Simulation summary

Ti2LaBaN5 (P4/mmm, #123) was studied in GGA-PBEsol, where its V/N equals 13.9 Å3/atom. BiNbO4 (I41/amd) was studied in r²SCAN, where its effective mass of electrons equals 0.50 m_e. Mn4CoFe (P21/m, #11) (at the lattice parameters of FeCoNi4) was studied in r²SCAN (remark: doubtful), where its total magnetic moment per atom equals 1.42 μB/atom. Pd2Ta3 (I4/mmm, #139) (biaxially strained by +1.5% in the (100) plane) was studied in GGA-PBEsol (remark: doubtful), where its strain energy equals 3.508 meV per atom. CuPTe3 (P42/mnm, #136) (biaxially strained by -0.75% in the (001) plane) was studied in r²SCAN, where its V/N equals 27.6 Å3/atom. AlGa2Ni6 (C2/m, #12) was studied in r²SCAN, where its V/N equals 11.4 Å3/atom. Ru3Ge4 (R-3m, #166) was studied in r²SCAN (remark: doubtful: the average over energy may be far from the value at the Fermi level itself, and can even change the other way), where its density of states within about 0.2 eV of the Fermi energy equals 0.483 states/eV per atom. Within r²SCAN, Al4CuAg2Ir (P3m1, #156) (biaxially strained by +1.5% in the (0001) plane) is found to have a density of states within about 0.2 eV of the Fermi energy of 0.227 states/eV per atom, a strain energy of 5.151 meV per atom and a mean in-plane stress σ∥ (positive = tensile) of 3.766 GPa.